1. Sc4AgCu (P4/mmm): r2SCAN (remark: doubtful) magnetic moment 0.44 μB per atom
2. Au1 In5 Pd6(001) surface (Immm), 20.5 Å film: r2SCAN surface energy 0.93 J/m²
3. PdSnS4 (C2/m), P substituting for S (next to 1 Pd and 2 Sn), 1 in 36: sX-LDA largest spin moment on one atom 0.211 μB
4. Cd2 Te3 Zn1(010) surface (Cc), 6.7 Å film: r2SCAN electron affinity 3.53 eV